First-principles data

[r2SCAN+rVV10] RbSnClF2 [Cm]: number of 3p electrons per chlorine atom in filled states = 5.6, normalized first moment of the occupied Cl 3p projected density of states about the VBM = -2.14 eV, number of 2p electrons per fluorine atom in filled states = 5.7, normalized first moment of the occupied F 2p projected density of states about the VBM = -3.72 eV
[r2SCAN+rVV10] Na₃YI₆ [C2]: number of 4d electrons per yttrium atom in filled states = 1.7, number of 5p electrons per iodine atom in filled states = 5.5, normalized first moment of the occupied I 5p projected density of states about the VBM = -1.14 eV